Calculated properties

compound, case, theory, remark, result
gas-phase dissociative ionization e⁻ + InCl2(NMe3) → InCl2 + NMe3⁺ + 2 e⁻, -, CCSD(T)//ωB97X-D3(BJ), not checked against measurements, thermochemical threshold at 0 K 9.04 eV
"HfO2 + 6.25 at.% In (cation basis), orthorhombic Pbca, antipolar, with 1.56% of O sites empty to balance the dopant charge", "coherent with the (001) plane of the polar phase at +2% biaxial strain, in its own most stable orientation, one SQS supercell (Hf30In2O63)", r2SCAN, not checked against measurements, "min(a_pc, b_pc, c_pc) 4.946 angstrom; median of the three pseudocubic lattice parameters 5.140 angstrom; long-axis lattice parameter of the pseudocubic cell 5.353 angstrom"
GaAs, "nitrogen–hydrogen complex (N_As–H_i), charge 0, spin 1/2, about C3v symmetry, nucleus: As with 4 Ga at 2.45 to 2.48 Å, 8.4 Å from the atom with the most spin, mean of 6 alike", PBEsol on HSE06 geometries, -, ⁷⁵As nuclear quadrupole coupling constant 11.1 MHz; net spin within the atom's Voronoi cell 0.002 electrons
aqueous reaction of the H2F3⁻ ion with Si(OH)3-OB(OH)2 (a model cluster for borosilicate glass) that breaks the Si–O bond, "microsolvated by 3 extra waters, 1 mol/L etchant, associative route", ωB97M-V/C-PCM//B3LYP-D4, this method missed its lab check, Gibbs free energy barrier at 25 °C (largest rise from the reactants or any preceding minimum) 40.5 kJ/mol; decadic logarithm of the Eyring–Polanyi rate per bond in s⁻¹ at 25 °C with etchant at 1 mol dm⁻³ 5.7